Relaxed structures from a DFT study of N on O's site near the interface of amorphous HfO2 on amorphous InGaZn4O7

They can include metastable forms and reference structures, such as a clean host or a free molecule. Learned potentials proposed many of the starting structures, and made any amorphous part.

A periodic cell (Ga11Hf40In11NO156Zn44, charge -1), relaxed in r2SCAN:
263
Lattice="11 0 0 0 11 0 0 0 26.5684" pbc="T T T"
O 4.373 8.639 0.158
O 2.951 6.502 0.644
O 10.954 7.141 0.574
In 1.464 2.541 0.824
O 6.755 8.989 0.931
O 9.709 9.52 0.9
Zn 0.153 10.807 1.044
Zn 7.306 7.124 1.13
O 6.158 5.547 1.328
Zn 5.883 1.814 1.431
Zn 2.828 8.382 1.422
O 5.159 0 1.543
O 1.295 4.503 1.463
O 1.831 9.973 1.558
In 7.973 10.533 1.584
Zn 4.404 6.039 1.947
O 10.852 1.601 2.023
Zn 3.313 0.079 2.148
Zn 10.153 7.946 2.183
O 7.792 1.46 2.318
O 2.614 1.883 2.47
Zn 5.514 9.173 2.499
O 5.426 3.228 2.648
O 8.899 4.143 2.691
Zn 6.925 4.387 2.7
Ga 9.293 2.377 2.772
O 8.412 7.271 2.8
O 4.23 7.82 2.873
Zn 1.459 5.189 3.21
O 3.441 5.439 3.612
O 7.037 9.975 3.591
Zn 0.979 1.851 3.706
In 3.72 3.23 3.737
O 0.105 6.515 3.67
O 10.248 9.183 3.927
O 3.98 10.594 4.014
In 9.038 5.724 4.133
Zn 5.776 0.259 4.378
O 1.703 3.54 4.443
Zn 8.189 8.689 4.438
O 9.948 1.888 4.517
O 7.087 4.895 4.639
Ga 3.635 7.077 4.574
O 2.186 8.358 4.597
Zn 10.123 10.953 4.716
Ga 0.396 7.966 4.776
O 1.263 0.313 5.093
O 4.998 2.069 5.054
Ga 2.73 10.045 5.17
Zn 6.339 3.373 5.46
O 8.262 7.216 5.683
O 5.038 7.392 5.722
Zn 1.03 4.697 5.921
O 10.032 4.97 5.876
Zn 9.546 3.076 6.101
Zn 6.519 6.155 6.105
O 8.894 10.421 6.12
O 2.347 6.09 6.303
O 6.002 10.855 6.387
Ga 1.173 1.361 6.643
O 0.076 7.95 6.583
O 7.753 2.436 6.736
Zn 4.661 1.3 6.78
Zn 5.356 8.998 6.751
Ga 7.676 0.519 6.945
O 0.443 3.001 6.931
O 5.34 4.517 6.881
O 3.295 9.519 6.888
In 9.456 6.588 7.334
O 2.839 1.151 7.416
Zn 10.184 9.578 7.373
Zn 3.699 5.307 7.48
Zn 1.976 7.659 7.559
O 0.112 0.299 7.719
O 7.62 5.54 7.978
In 6.58 3.661 8.411
O 6.34 8.355 8.354
O 5.229 2.026 8.507
Ga 2.656 10.469 8.471
Zn 0.639 3.896 8.719
O 10.68 5.579 8.735
O 7.696 0.282 8.758
O 9.396 8.402 8.759
O 1.464 9.088 8.845
O 2.6 4.153 8.892
O 3.497 6.907 8.852
Zn 3.312 2.366 9.212
Ga 0.235 0.936 9.452
Zn 4.63 8.368 9.466
Zn 5.739 0.56 9.64
In 6.728 6.47 9.615
O 4.193 10.263 9.597
O 2.037 0.781 9.844
O 10.67 2.608 9.815
In 7.701 9.354 9.809
O 5.344 4.898 10.029
In 10.949 8.952 10.321
Zn 8.265 1.361 10.436
O 7.367 3.127 10.4
O 10.1 10.888 10.394
In 3.29 5.518 10.452
Ga 10.277 5.924 10.47
O 8.426 6.129 10.881
O 6.05 8.006 10.868
O 4.077 2.101 11.038
O 0.537 7.114 11.074
O 6.899 10.994 11.105
Zn 5.573 3.362 11.363
O 8.937 8.873 11.505
In 3.321 10.985 11.535
Zn 8.407 4.275 11.636
O 10.41 4.556 11.722
Zn 10.756 2.634 11.778
O 1.576 9.791 11.917
O 2.28 4.597 12.07
O 3.711 6.9 12.087
Zn 2.064 7.955 12.181
O 9.072 1.603 12.3
Zn 9.41 10.632 12.26
Zn 2.733 2.667 12.388
Zn 8.301 7.394 12.558
Ga 5.163 7.95 12.599
O 4.711 9.744 12.584
O 1.01 1.816 12.957
Zn 6.376 10.783 12.958
Zn 0.55 5.453 13.074
O 5.131 4.016 13.159
O 6.553 7.019 13.418
O 3.699 0.935 13.456
O 8.166 4.102 13.552
Zn 3.467 5.112 13.618
Zn 1.043 10.858 13.694
O 6.531 1.62 13.787
O 1.394 7.11 13.777
Ga 8.264 2.274 13.881
O 9.558 6.654 13.873
O 10.21 9.96 13.878
Zn 6.469 5.082 13.98
Zn 10.75 8.113 14.349
O 7.173 9.581 14.278
O 2.935 3.2 14.376
O 10.918 4.258 14.621
Zn 4.073 10.26 14.606
Hf 4.791 2.236 14.68
O 4.526 8.199 14.703
O 2.183 9.706 14.869
Hf 1.124 2.684 14.983
O 9.326 1.515 15.179
Hf 9.271 5.25 15.341
O 3.101 5.744 15.435
Hf 2.587 7.702 15.429
Hf 8.751 10.304 15.385
Hf 6.512 7.836 15.543
O 0.991 0.841 15.586
O 7.258 5.882 15.609
O 4.759 0.682 16.012
O 5.083 3.76 16.027
O 8.475 8.328 16.114
O 8.188 3.736 16.204
O 0.657 7.911 16.16
O 7.537 0.448 16.538
O 10.268 9.972 16.622
O 1.826 3.306 16.795
Hf 1.323 10.27 16.872
O 5.369 6.57 17.007
O 5.876 9.099 17.012
Hf 3.37 4.636 17.142
O 9.815 6.01 17.111
Hf 8.731 2.058 17.225
O 2.915 8.781 17.177
Hf 6.595 4.692 17.371
Hf 10.127 8.007 17.493
Hf 5.843 0.069 17.672
O 10.241 3.496 18.035
O 1.946 0.7 18.075
Hf 4.466 7.912 18.203
O 10.153 1.011 18.288
O 7.231 2.841 18.314
O 2.968 6.238 18.311
Hf 0.901 2.304 18.514
O 4.88 4.259 18.494
O 0.365 9.374 18.646
O 7.673 5.779 18.708
O 8.756 8.655 18.913
O 7.483 0.272 19.006
O 4.718 9.878 18.965
O 5.095 1.483 19.211
O 2.309 3.805 19.199
Hf 9.556 5.1 19.176
O 0.256 6.828 19.279
Hf 9.35 10.595 19.57
O 5.635 7.416 19.835
Hf 4.189 3.232 20.101
Hf 1.8 5.655 20.114
Hf 7.192 1.974 20.328
O 8.643 3.618 20.349
Hf 7.657 7.701 20.315
Hf 1.064 8.772 20.398
O 0.622 1.985 20.508
O 2.732 7.56 20.618
O 2.389 10.307 20.584
Hf 4.354 10.964 20.564
O 10.941 4.651 20.703
O 8.973 1.105 20.84
O 8.973 6.394 20.9
O 10.859 10.338 21.047
O 5.899 3.417 21.103
O 3.328 1.665 21.166
O 3.556 4.99 21.177
O 8.331 9.5 21.284
O 6.155 0.508 21.449
Hf 10 2.736 21.553
Hf 4.68 7.349 21.679
Hf 1.579 0.725 21.848
O 4.714 9.43 21.878
O 10.926 7.967 22.067
O 6.702 7.948 22.183
O 1.405 5.925 22.314
Hf 10.127 5.889 22.518
O 7.869 2.517 22.65
O 5.649 5.856 22.671
Hf 6.576 10.009 22.738
O 1.777 3.214 22.932
Hf 9.894 9.87 22.865
O 10.838 1.142 22.955
Hf 6.585 4.075 22.995
O 1.554 9.717 23.005
Hf 2.968 4.663 23.14
O 10.384 3.899 23.167
O 3.555 7.36 23.364
N 8.271 5.434 23.48
Hf 1.517 7.686 23.461
O 8.27 10.879 23.547
O 4.601 3.468 23.636
O 2.405 0.961 23.767
O 8.83 8.288 23.804
Hf 7.135 7.03 24.116
O 5.705 0.6 24.256
Hf 0.519 2.515 24.468
O 10.956 6.739 24.511
O 5.988 8.9 24.515
Hf 7.756 1.508 24.644
Zn 9.109 4.202 24.839
O 2.464 5.713 24.839
O 10.744 9.723 24.777
Hf 4.053 1.895 24.856
O 7.049 3.462 24.978
Hf 1.817 10.443 24.994
O 9.521 2.166 25.106
O 5.585 6.119 25.292
O 2.12 8.431 25.29
Hf 3.922 7.207 25.451
O 2.365 2.934 25.551
O 10.985 4.138 25.732
Hf 9.841 8.125 25.664
O 3.633 0.033 25.798
O 8.172 7.072 25.962
O 0.807 0.9 26.054
Hf 5.538 10.201 26.061
O 7.272 0.404 26.322
Zn 5.848 4.39 26.259
Hf 1.088 5.676 26.384
O 4.989 2.629 26.455

A periodic cell (Ga11Hf40In11NO156Zn44, charge -1), relaxed in r2SCAN:
263
Lattice="11 0 0 0 11 0 0 0 26.5684" pbc="T T T"
O 4.383 8.634 0.131
O 2.956 6.5 0.628
O 10.967 7.149 0.581
In 1.54 2.541 0.802
O 6.759 8.989 0.935
O 9.72 9.531 0.916
Zn 0.163 10.824 1.034
Zn 7.318 7.129 1.137
O 6.169 5.55 1.334
Zn 5.894 1.82 1.426
O 1.327 4.498 1.437
Zn 2.837 8.387 1.403
O 1.84 9.979 1.548
O 5.185 0.001 1.551
In 7.978 10.537 1.588
Zn 4.413 6.048 1.938
O 10.891 1.618 2.004
Zn 3.333 0.071 2.135
Zn 10.167 7.959 2.19
O 7.819 1.469 2.31
O 2.651 1.884 2.459
Zn 5.528 9.174 2.514
O 5.461 3.221 2.666
O 8.925 4.15 2.683
Zn 6.951 4.388 2.698
Ga 9.325 2.383 2.752
O 8.426 7.275 2.803
O 4.233 7.824 2.859
Zn 1.473 5.184 3.189
O 3.456 5.439 3.599
O 7.053 9.979 3.595
Zn 1.003 1.851 3.691
In 3.744 3.235 3.736
O 0.126 6.511 3.665
O 10.267 9.181 3.932
O 3.998 10.589 4.007
In 9.058 5.727 4.129
Zn 5.79 0.266 4.376
O 1.722 3.541 4.428
Zn 8.208 8.697 4.449
O 9.972 1.889 4.502
O 7.111 4.892 4.638
Ga 3.646 7.074 4.57
O 2.203 8.358 4.595
Zn 10.144 10.955 4.711
Ga 0.416 7.961 4.776
O 1.285 0.315 5.086
O 5.01 2.068 5.058
Ga 2.748 10.044 5.166
Zn 6.359 3.369 5.452
O 8.28 7.216 5.683
O 5.059 7.393 5.704
Zn 1.05 4.697 5.908
O 10.052 4.969 5.869
Zn 9.566 3.074 6.088
Zn 6.536 6.152 6.098
O 8.912 10.418 6.114
O 2.371 6.089 6.29
O 6.019 10.853 6.383
Ga 1.19 1.359 6.638
O 0.096 7.945 6.582
O 7.773 2.431 6.729
Zn 5.373 8.994 6.743
Zn 4.679 1.296 6.782
Ga 7.695 0.515 6.941
O 0.465 3.001 6.921
O 5.359 4.516 6.876
O 3.314 9.517 6.884
In 9.474 6.584 7.33
O 2.855 1.147 7.413
Zn 10.203 9.575 7.369
Zn 3.716 5.303 7.475
Zn 1.994 7.657 7.555
O 0.124 0.301 7.713
O 7.639 5.535 7.974
O 6.356 8.351 8.346
In 6.599 3.657 8.405
O 5.246 2.024 8.507
Ga 2.675 10.467 8.468
Zn 0.657 3.892 8.712
O 10.699 5.575 8.727
O 7.712 0.278 8.755
O 3.514 6.905 8.845
O 9.412 8.402 8.756
O 1.478 9.089 8.838
O 2.619 4.152 8.887
Zn 3.329 2.364 9.21
Ga 0.253 0.934 9.448
Zn 4.647 8.367 9.459
Zn 5.757 0.559 9.641
In 6.744 6.468 9.607
O 4.21 10.261 9.594
O 2.055 0.78 9.841
O 10.69 2.607 9.812
In 7.717 9.352 9.807
O 5.364 4.896 10.026
In 10.964 8.954 10.316
Zn 8.287 1.352 10.437
O 7.383 3.118 10.395
In 3.31 5.517 10.448
O 10.117 10.892 10.397
Ga 10.296 5.921 10.462
O 8.445 6.126 10.87
O 6.071 8.007 10.86
O 4.093 2.099 11.036
O 0.555 7.113 11.062
O 6.917 10.992 11.105
Zn 5.59 3.358 11.36
O 8.958 8.876 11.502
In 3.338 10.984 11.534
Zn 8.426 4.269 11.622
O 10.427 4.551 11.712
Zn 10.772 2.627 11.778
O 1.591 9.79 11.911
O 2.3 4.596 12.067
O 3.729 6.906 12.074
Zn 2.078 7.953 12.168
O 9.089 1.596 12.305
Zn 9.432 10.627 12.272
Zn 2.747 2.663 12.387
Zn 8.319 7.392 12.543
Ga 5.18 7.955 12.592
O 4.734 9.749 12.579
O 1.026 1.806 12.956
Zn 6.4 10.784 12.963
Zn 0.571 5.444 13.065
O 5.143 4.015 13.157
O 6.575 7.028 13.407
O 3.716 0.936 13.455
O 8.175 4.095 13.536
Zn 3.475 5.101 13.626
Zn 1.059 10.855 13.694
O 6.544 1.621 13.792
O 1.412 7.103 13.764
Ga 8.279 2.268 13.886
O 9.575 6.648 13.851
O 10.229 9.953 13.895
Zn 6.48 5.09 13.958
Zn 10.764 8.099 14.347
O 7.198 9.591 14.291
O 2.944 3.197 14.372
O 10.932 4.243 14.603
Zn 4.092 10.262 14.601
Hf 4.803 2.24 14.684
O 4.55 8.199 14.692
O 2.201 9.707 14.858
Hf 1.136 2.673 14.985
O 9.344 1.513 15.185
Hf 9.273 5.233 15.302
O 3.108 5.742 15.443
Hf 2.61 7.703 15.407
Hf 8.782 10.289 15.414
Hf 6.539 7.842 15.538
O 1.001 0.832 15.597
O 7.262 5.88 15.591
O 4.774 0.682 16.013
O 5.082 3.761 16.035
O 0.678 7.906 16.147
O 8.497 8.318 16.116
O 8.183 3.726 16.183
O 7.562 0.44 16.557
O 10.29 9.955 16.675
O 1.841 3.296 16.794
Hf 1.345 10.247 16.874
O 5.387 6.576 17.001
O 5.9 9.101 17.02
O 9.804 5.988 17.06
O 2.95 8.777 17.148
Hf 8.746 2.065 17.222
Hf 3.371 4.647 17.157
Hf 6.607 4.702 17.357
Hf 10.173 7.959 17.511
Hf 5.852 0.071 17.674
O 10.251 3.487 18.026
O 1.949 0.679 18.09
Hf 4.488 7.92 18.192
O 10.155 1.003 18.303
O 7.248 2.853 18.311
O 2.981 6.255 18.339
Hf 0.908 2.291 18.51
O 4.896 4.284 18.492
O 7.691 5.801 18.695
O 0.481 9.271 18.652
O 8.801 8.648 18.922
O 7.471 0.27 19.027
O 4.712 9.893 18.97
O 5.116 1.499 19.211
O 2.311 3.819 19.185
Hf 9.578 5.104 19.154
O 0.186 6.685 19.182
Hf 9.327 10.602 19.585
O 5.628 7.412 19.839
Hf 4.202 3.259 20.096
Hf 1.775 5.654 20.115
Hf 7.196 1.996 20.328
Hf 7.663 7.686 20.295
O 8.646 3.624 20.355
O 0.614 2.001 20.502
Hf 1.115 8.862 20.464
Hf 4.385 10.995 20.575
O 10.931 4.644 20.729
O 2.694 7.547 20.68
O 2.416 10.367 20.652
O 8.966 1.12 20.852
O 8.964 6.384 20.905
O 10.844 10.37 21.042
O 3.353 1.708 21.149
O 5.91 3.444 21.102
O 3.515 4.944 21.216
O 8.32 9.505 21.281
O 6.169 0.534 21.471
Hf 9.995 2.753 21.555
Hf 4.687 7.352 21.695
Hf 1.601 0.819 21.884
O 4.758 9.432 21.855
O 10.94 7.939 22.042
O 6.724 7.927 22.175
O 1.392 5.874 22.34
Hf 10.11 5.894 22.521
O 7.867 2.534 22.667
O 5.637 5.864 22.684
Hf 6.631 9.987 22.701
O 1.71 3.066 22.872
Hf 9.944 9.88 22.891
O 10.841 1.127 23
Hf 6.568 4.087 23.003
O 1.456 9.701 23.002
Hf 2.88 4.549 23.145
O 10.361 3.902 23.19
O 3.575 7.445 23.381
Hf 1.53 7.655 23.45
N 8.258 5.441 23.488
O 8.294 10.888 23.545
O 4.575 3.456 23.622
O 2.548 0.86 23.732
O 8.861 8.292 23.802
Hf 7.146 7.047 24.128
O 5.708 0.633 24.285
Hf 0.436 2.528 24.508
O 10.962 6.751 24.517
O 6.044 8.935 24.5
Hf 7.74 1.505 24.635
O 2.459 5.718 24.801
O 10.733 9.766 24.826
Hf 4.078 1.874 24.86
Zn 9.07 4.227 24.862
O 7.019 3.461 24.986
Hf 1.83 10.436 24.987
O 9.488 2.182 25.162
O 5.6 6.133 25.3
O 2.104 8.43 25.288
Hf 3.924 7.196 25.438
O 2.336 2.963 25.464
O 10.949 4.175 25.738
Hf 9.856 8.139 25.674
O 3.634 0.043 25.85
O 0.831 0.922 26.039
O 8.187 7.087 25.968
Hf 5.549 10.201 26.064
O 7.276 0.408 26.327
Zn 5.837 4.397 26.272
Hf 1.089 5.689 26.371
O 4.941 2.657 26.488

A periodic cell (Ga11Hf40In11NO156Zn44, net moment 1 μB), relaxed in r2SCAN:
263
Lattice="11 0 0 0 11 0 0 0 26.5684" pbc="T T T"
O 4.386 8.638 0.179
O 10.955 7.118 0.564
O 2.958 6.495 0.672
In 1.445 2.523 0.86
O 6.791 8.964 0.903
O 9.726 9.495 0.869
Zn 7.356 7.104 1.12
Zn 0.17 10.778 1.058
O 6.185 5.554 1.325
Zn 5.923 1.8 1.425
O 1.303 4.489 1.492
Zn 2.859 8.37 1.482
O 1.863 9.966 1.532
O 5.179 10.989 1.53
In 8.001 10.511 1.583
O 10.853 1.569 2.033
Zn 4.431 6.018 1.972
Zn 3.335 0.069 2.163
Zn 10.179 7.929 2.184
O 7.802 1.44 2.32
O 2.622 1.864 2.481
Zn 5.549 9.136 2.489
O 5.389 3.25 2.559
O 8.9 4.124 2.685
Zn 6.922 4.365 2.704
Ga 9.3 2.361 2.788
O 8.436 7.259 2.787
O 4.256 7.801 2.891
Zn 1.48 5.182 3.237
O 3.462 5.422 3.621
O 7.056 9.952 3.572
Zn 0.991 1.841 3.723
In 3.739 3.215 3.738
O 0.12 6.511 3.661
O 10.267 9.179 3.912
O 3.999 10.589 4.016
In 9.05 5.712 4.127
Zn 5.802 0.237 4.371
O 9.965 1.881 4.524
O 1.725 3.527 4.453
Zn 8.217 8.691 4.452
O 7.093 4.887 4.627
Ga 3.636 7.05 4.609
O 2.201 8.354 4.578
Zn 10.15 10.942 4.726
Ga 0.412 7.962 4.771
O 5.043 2.066 5.025
O 1.276 0.3 5.095
Ga 2.747 10.035 5.169
Zn 6.375 3.367 5.48
O 8.282 7.203 5.674
O 5.057 7.383 5.729
Zn 1.054 4.695 5.926
O 10.054 4.966 5.869
Zn 9.57 3.073 6.113
Zn 6.537 6.148 6.104
O 8.903 10.397 6.108
O 2.384 6.098 6.274
O 6.02 10.851 6.376
Ga 1.191 1.359 6.642
O 0.098 7.944 6.577
O 7.777 2.428 6.735
Zn 5.375 8.994 6.747
Zn 4.684 1.306 6.76
Ga 7.698 0.509 6.938
O 0.467 3.002 6.933
O 5.356 4.506 6.878
O 3.307 9.502 6.885
In 9.474 6.583 7.331
O 2.862 1.141 7.398
Zn 10.208 9.573 7.374
Zn 3.719 5.308 7.48
Zn 1.999 7.669 7.551
O 0.108 0.309 7.708
O 7.633 5.537 7.971
In 6.591 3.66 8.417
O 6.358 8.354 8.352
O 5.242 2.022 8.496
Ga 2.674 10.469 8.464
Zn 0.653 3.895 8.724
O 10.694 5.578 8.735
O 7.713 0.279 8.751
O 3.503 6.908 8.845
O 9.413 8.397 8.754
O 1.469 9.097 8.834
O 2.616 4.155 8.882
Zn 3.329 2.366 9.202
Ga 0.245 0.936 9.444
Zn 4.643 8.367 9.454
Zn 5.754 0.553 9.624
In 6.742 6.469 9.609
O 4.205 10.261 9.591
O 2.05 0.785 9.829
O 10.68 2.608 9.813
In 7.719 9.353 9.802
O 5.353 4.901 10.024
In 10.963 8.95 10.317
Zn 8.275 1.363 10.428
O 7.376 3.129 10.403
In 3.297 5.519 10.446
O 10.113 10.886 10.388
Ga 10.288 5.926 10.469
O 8.437 6.131 10.879
O 6.056 8.003 10.862
O 4.083 2.104 11.034
O 0.55 7.115 11.075
O 6.91 10.992 11.095
Zn 5.581 3.363 11.359
O 8.946 8.873 11.502
In 3.332 10.99 11.524
Zn 8.417 4.279 11.637
O 10.418 4.561 11.725
Zn 10.768 2.637 11.773
O 1.589 9.796 11.919
O 2.287 4.598 12.067
O 3.716 6.893 12.094
Zn 2.073 7.959 12.182
Zn 9.421 10.634 12.248
O 9.083 1.606 12.292
Zn 2.742 2.672 12.387
Zn 8.304 7.395 12.554
Ga 5.171 7.951 12.581
O 4.713 9.742 12.584
Zn 6.382 10.78 12.943
O 1.018 1.825 12.962
Zn 0.564 5.455 13.072
O 5.141 4.015 13.157
O 6.551 7.024 13.419
O 3.704 0.941 13.45
O 8.177 4.109 13.558
Zn 3.484 5.126 13.601
Zn 1.052 10.865 13.688
O 6.54 1.617 13.778
O 1.393 7.12 13.782
Ga 8.27 2.278 13.864
O 9.553 6.667 13.883
O 10.214 9.972 13.875
Zn 6.478 5.085 13.977
Zn 10.752 8.125 14.335
O 7.165 9.584 14.279
O 2.945 3.21 14.386
O 10.929 4.271 14.632
Zn 4.078 10.262 14.598
Hf 4.8 2.235 14.668
O 4.521 8.206 14.717
O 2.187 9.718 14.878
Hf 1.131 2.691 14.979
O 9.32 1.524 15.175
Hf 9.281 5.263 15.346
O 3.11 5.755 15.422
Hf 2.583 7.713 15.43
Hf 8.744 10.322 15.367
Hf 6.502 7.84 15.535
O 0.988 0.851 15.591
O 7.261 5.89 15.611
O 4.762 0.685 16.01
O 5.098 3.764 16.02
O 8.468 8.344 16.115
O 8.2 3.753 16.219
O 0.648 7.942 16.165
O 7.534 0.458 16.535
O 10.251 10.001 16.62
O 1.827 3.307 16.805
Hf 1.312 10.277 16.866
O 5.372 6.568 17.016
O 5.87 9.099 17.013
Hf 3.382 4.624 17.101
O 9.821 6.029 17.129
Hf 8.732 2.061 17.213
O 2.903 8.777 17.194
Hf 6.595 4.699 17.366
Hf 10.093 8.037 17.467
Hf 5.844 0.064 17.661
O 1.937 0.7 18.084
O 10.247 3.511 18.054
Hf 4.462 7.914 18.206
O 10.15 1.03 18.298
O 7.233 2.838 18.312
O 2.965 6.215 18.295
Hf 0.9 2.306 18.523
O 4.874 4.251 18.483
O 7.676 5.769 18.722
O 0.322 9.397 18.653
O 8.745 8.663 18.92
O 7.492 0.268 19.004
O 4.728 9.874 18.97
O 5.086 1.48 19.205
O 2.303 3.791 19.221
Hf 9.546 5.092 19.181
O 0.297 6.853 19.342
Hf 9.366 10.599 19.566
O 5.647 7.424 19.839
Hf 4.179 3.225 20.082
Hf 1.853 5.669 20.078
Hf 7.198 1.966 20.301
Hf 7.657 7.717 20.324
O 8.643 3.612 20.365
Hf 1.062 8.754 20.375
O 0.612 1.995 20.531
O 2.78 7.578 20.564
O 2.387 10.301 20.553
Hf 4.346 10.966 20.554
O 10.933 4.661 20.746
O 8.976 1.106 20.851
O 8.981 6.411 20.907
O 5.902 3.411 21.08
O 10.875 10.335 21.061
O 3.318 1.663 21.181
O 3.58 4.998 21.167
O 8.345 9.512 21.297
O 6.156 0.51 21.431
Hf 9.985 2.726 21.588
Hf 4.677 7.393 21.67
Hf 1.575 0.697 21.832
O 4.698 9.452 21.903
O 10.931 7.991 22.085
O 6.697 7.983 22.186
O 1.436 5.973 22.295
Hf 10.238 5.886 22.429
O 5.675 5.878 22.648
O 7.859 2.514 22.675
Hf 6.569 10.048 22.745
Hf 6.564 4.077 22.932
Hf 9.868 9.88 22.86
O 10.845 1.153 22.956
O 1.776 3.317 23.009
O 1.656 9.726 23.006
Hf 3.014 4.737 23.145
O 10.327 3.93 23.236
N 8.251 5.478 23.291
O 3.549 7.296 23.363
Hf 1.516 7.72 23.483
O 4.64 3.49 23.647
O 8.273 10.91 23.562
O 2.353 1.018 23.782
O 8.782 8.331 23.84
Hf 7.087 7.08 24.135
O 5.729 0.585 24.229
Hf 0.584 2.473 24.485
O 10.953 6.72 24.493
O 5.982 8.885 24.521
Hf 7.758 1.519 24.663
O 10.796 9.657 24.73
Hf 4.07 1.904 24.853
Zn 9.186 4.106 24.908
O 2.47 5.695 24.877
O 7.252 3.651 24.964
Hf 1.848 10.444 25.001
O 9.555 2.088 25.111
O 5.581 6.128 25.281
O 2.15 8.43 25.299
Hf 3.909 7.203 25.485
O 2.432 2.896 25.633
Hf 9.845 8.097 25.648
O 3.665 0.039 25.767
O 0.02 4.087 25.767
O 8.194 6.955 25.914
O 0.819 0.876 26.057
Hf 5.555 10.195 26.075
O 7.294 0.386 26.319
O 5.208 2.598 26.335
Zn 5.937 4.423 26.264
Hf 1.106 5.654 26.421
